Computed values

Task: estimate the DFT-PBEsol result for GaAlBiSb [Cc].
Answer: formation energy from the elements -0.01 eV per atom

Task: estimate the PBEsol+D3(BJ) result for K2Cd2F4BrCl [I4mm] (remark: doubtful: it includes the strain energy of another functional's geometry).
Answer: formation energy from the elements -2.11 eV per atom

Task: estimate the DFT-HSE06 result for ZrCu2 [Cmcm].
Answer: formation energy from the elements -0.01 eV per atom

Task: estimate the OFR2 result for SbGa3NAs3 [Pm].
Answer: formation energy from the elements -0.08 eV per atom

Task: estimate the DFT-r2SCAN result for HfTi2InB [P4/mmm].
Answer: formation energy from the elements -0.46 eV per atom

Task: estimate the DFT-PBEsol result for InAl3AsSb3 [Amm2].
Answer: formation energy from the elements -0.15 eV per atom

Task: estimate the HSE06+D3(BJ) result for HfPt2Se5Te [Cm].
Answer: formation energy from the elements -0.70 eV per atom

Task: estimate the DFT-HSE06 result for LiSrCuCl6 [P312].
Answer: formation energy from the elements -1.43 eV per atom

Q: What does DFT (LDA) give for Cu3Sn2S2 [R-3m]?
A: The formation energy from the elements is -0.18 eV per atom.

Q: What does DFT-PBEsol give for TiWAl [P6_3/mmc]?
A: The formation energy from the elements is -0.21 eV per atom.

Task: estimate the vdW-DF-cx result for Zn2In3GaO8 [R-3m] (remark: doubtful: it includes the strain energy of another functional's geometry).
Answer: formation energy from the elements -1.70 eV per atom

Q: What does MS2 give for Mg2NiCu [Fm-3m]?
A: The formation energy from the elements is -0.04 eV per atom.

Task: estimate the DFT-r2SCAN result for NbTa2Mo [Fm-3m].
Answer: formation energy from the elements -0.08 eV per atom

Task: estimate the DFT-PBEsol result for PdAl2Se4 [P-42m].
Answer: formation energy from the elements -0.53 eV per atom

Q: What does DFT-HSE06 give for La2SbO2 [I4/mmm]?
A: The formation energy from the elements is -2.83 eV per atom.

Q: What does MACE-MPA-0 (machine-learned potential) give for SrAg2Te2 [P-3m1]?
A: The formation energy from the elements is -0.76 eV per atom.

Task: estimate the PET-OMat-S+D3(BJ) (machine-learned potential) result for Be3HgZn2Te6 [P3m1].
Answer: formation energy from the elements -0.24 eV per atom

Q: What does DFT-r2SCAN give for Mn2CrSn [F-43m]?
A: The formation energy from the elements is 0.25 eV per atom.

Q: What does rVV10 give for Hf2NbSb [P4/mmm]?
A: The formation energy from the elements is -0.26 eV per atom.

Task: estimate the DFT-HSE06 result for TiMo2Ru [I4/mmm] (remark: doubtful: it includes the strain energy of another functional's geometry).
Answer: formation energy from the elements -0.30 eV per atom

Q: What does DFT-r2SCAN give for Li2TiTeO6 [Fm-3m]?
A: The formation energy from the elements is -2.06 eV per atom.

Q: What does DFT-HSE06 give for WNi3In2 [P4/mmm]?
A: The formation energy from the elements is 0.03 eV per atom.

Task: estimate the DFT-HSE06 result for Ta2Mn [P2_1/m].
Answer: formation energy from the elements 0.63 eV per atom

Task: estimate the DFT-r2SCAN result for In5Br3I2 [C2/m].
Answer: formation energy from the elements -0.73 eV per atom

Task: estimate the DFT-PBEsol result for Cr8Al3B [P422].
Answer: formation energy from the elements 0.20 eV per atom

Task: estimate the rSCAN result for LaPt2Al [R-3m] (remark: doubtful: it includes the strain energy of another functional's geometry).
Answer: formation energy from the elements -1.21 eV per atom

Task: estimate the vdW-DF3-opt2 result for Ta2TiVN4 [P4mm] (remark: doubtful: it includes the strain energy of another functional's geometry).
Answer: formation energy from the elements -1.34 eV per atom

Task: estimate the SCAN+rVV10 result for RbKAgNbO4 [I-4].
Answer: formation energy from the elements -2.05 eV per atom

Q: What does PET-MAD-S 1.6 (machine-learned potential) give for Ga2PAs [Cm]?
A: The formation energy from the elements is -0.46 eV per atom.

Q: What does optB86b-vdW give for AgCuHgGeSe4 [I-4] (remark: doubtful: it includes the strain energy of another functional's geometry)?
A: The formation energy from the elements is -0.17 eV per atom.

Task: estimate the r²SCAN+D3(BJ) result for AgCuCdSiSe4 [I-4].
Answer: formation energy from the elements -0.43 eV per atom

Task: estimate the MACE-MPA-0 (machine-learned potential) result for KLaTi2O6 [Imm2].
Answer: formation energy from the elements -3.16 eV per atom